First-principles data

transition-state theory on PBEsol with r²SCAN+rVV10's prefactor gives a single Zn adatom on the Au(111) surface (remark: the same calculation in r2SCAN+rVV10 missed its lab check on barriers) an adatom hop rate per path along the easy diffusion direction at 25 °C of 3.3e+10 s⁻¹ and an adatom hop rate per path along the easy diffusion direction at 100 °C of 7.6e+10 s⁻¹. transition-state theory on PBEsol with r²SCAN+rVV10's prefactor gives a single Mo adatom on Al(111) with Ga in a quarter of its top layer (remark: not checked against measurements; the adatom is metastable, as it's lower once it enters or rearranges the surface; functionals disagree on its spin; the added element's arrangement is assumed) an adatom hop rate per path along the easy diffusion direction at 25 °C of 150000 s⁻¹, an adatom hop rate per path along the easy diffusion direction at 100 °C of 4.7e+06 s⁻¹, an adatom hop rate per path along the easy diffusion direction at 250 °C of 2.4e+08 s⁻¹ and an adatom hop rate per path along the easy diffusion direction at 400 °C of 2.1e+09 s⁻¹. transition-state theory on r²SCAN+rVV10 predicts that a single Ag adatom on Pt(111) under 1.5% of biaxial compression (remark: not checked against measurements; the program warned about an electronic state) has an adatom hop rate per path along the easy diffusion direction at 25 °C of 1.8e+10 s⁻¹ and an adatom hop rate per path along the easy diffusion direction at 100 °C of 4.4e+10 s⁻¹. transition-state theory on RPBE with PBEsol's prefactor predicts that a single Co adatom on two layers of pseudomorphic Rh on Ru(0001) (remark: not checked against measurements; the added element's arrangement is assumed) has an adatom hop rate per path along the easy diffusion direction at 25 °C of 5.8e+08 s⁻¹, an adatom hop rate per path along the easy diffusion direction at 100 °C of 3.3e+09 s⁻¹, an adatom hop rate per path along the easy diffusion direction at 250 °C of 2.5e+10 s⁻¹ and an adatom hop rate per path along the easy diffusion direction at 400 °C of 7.4e+10 s⁻¹. transition-state theory on HSE06//r²SCAN+rVV10 with r²SCAN+rVV10's prefactor gives an isolated Ni adatom on a 1T-HfSe2 monolayer (remark: the same calculation in r2SCAN+rVV10 missed its lab check on barriers) an adatom hop rate per path along the easy diffusion direction at 25 °C of 0.00041 s⁻¹, an adatom hop rate per path along the easy diffusion direction at 100 °C of 0.65 s⁻¹, an adatom hop rate per path along the easy diffusion direction at 250 °C of 2900 s⁻¹ and an adatom hop rate per path along the easy diffusion direction at 400 °C of 310000 s⁻¹. transition-state theory on r²SCAN+rVV10 with RPBE's prefactor predicts that a single Ge adatom on the Ni(100) surface (remark: this method missed its lab check on barriers) has an adatom hop rate per path along the easy diffusion direction at 25 °C of 0.31 s⁻¹, an adatom hop rate per path along the easy diffusion direction at 100 °C of 130 s⁻¹, an adatom hop rate per path along the easy diffusion direction at 250 °C of 130000 s⁻¹ and an adatom hop rate per path along the easy diffusion direction at 400 °C of 5.8e+06 s⁻¹. transition-state theory on r²SCAN+rVV10 gives one Ni adatom on the Cu(111) surface biaxially compressed by 1.5% (remark: not checked against measurements; functionals disagree on its spin; only a scale, as the barrier is under 3 kT) an adatom hop rate per path along the easy diffusion direction at 25 °C of 3.4e+11 s⁻¹, an adatom hop rate per path along the easy diffusion direction at 100 °C of 4.9e+11 s⁻¹, an adatom hop rate per path along the easy diffusion direction at 250 °C of 7.5e+11 s⁻¹ and an adatom hop rate per path along the easy diffusion direction at 400 °C of 9.4e+11 s⁻¹. transition-state theory on PBEsol with r²SCAN+rVV10's prefactor gives a single Ru adatom on bare rutile TiO2(110) (remark: the same calculation in r2SCAN+rVV10 missed its lab check on barriers; the adatom is metastable, as it's lower once it enters or rearranges the surface; assumes that the spin changes freely along the path; depends on the slab's thickness) an adatom hop rate per path along the easy diffusion direction at 25 °C of 6.2e+06 s⁻¹, an adatom hop rate per path along the easy diffusion direction at 100 °C of 9.7e+07 s⁻¹, an adatom hop rate per path along the easy diffusion direction at 250 °C of 2.2e+09 s⁻¹ and an adatom hop rate per path along the easy diffusion direction at 400 °C of 1.3e+10 s⁻¹. transition-state theory on HSE06//r²SCAN+rVV10 with r²SCAN+rVV10's prefactor predicts that a single H adatom on one-layer MoSe2 (remark: the same calculation in r2SCAN+rVV10 missed its lab check on barriers) has an adatom hop rate per path along the easy diffusion direction at 25 °C of 1.8e-05 s⁻¹, an adatom hop rate per path along the easy diffusion direction at 100 °C of 0.075 s⁻¹, an adatom hop rate per path along the easy diffusion direction at 250 °C of 1000 s⁻¹ and an adatom hop rate per path along the easy diffusion direction at 400 °C of 210000 s⁻¹. transition-state theory on r²SCAN+rVV10 with PBEsol's prefactor gives a single In adatom on the Pd(111) surface (remark: this method missed its lab check on barriers; the slab's magnetism may be an artefact; only a scale, as the barrier is under 3 kT) an adatom hop rate per path along the easy diffusion direction at 250 °C of 1.4e+11 s⁻¹ and an adatom hop rate per path along the easy diffusion direction at 400 °C of 2.4e+11 s⁻¹. transition-state theory on HSE06//r²SCAN+rVV10 with r²SCAN+rVV10's prefactor predicts that a single Nb adatom on bare AlN(10-10) (remark: the same calculation in r2SCAN+rVV10 missed its lab check on barriers; assumes that the spin changes freely along the path; functionals disagree on its spin) has an adatom hop rate per path along the easy diffusion direction at 25 °C of 10 s⁻¹, an adatom hop rate per path along the easy diffusion direction at 100 °C of 2100 s⁻¹, an adatom hop rate per path along the easy diffusion direction at 250 °C of 890000 s⁻¹ and an adatom hop rate per path along the easy diffusion direction at 400 °C of 2.6e+07 s⁻¹. transition-state theory on RPBE with r²SCAN+rVV10's prefactor predicts that a lone Sn ad-atom directly on TiC(100), with no layer in between (remark: the same calculation in r2SCAN+rVV10 missed its lab check on barriers; only a scale, as the barrier is under 3 kT) has an adatom hop rate per path along the easy diffusion direction at 100 °C of 1.4e+11 s⁻¹, an adatom hop rate per path along the easy diffusion direction at 250 °C of 2.9e+11 s⁻¹ and an adatom hop rate per path along the easy diffusion direction at 400 °C of 4.4e+11 s⁻¹.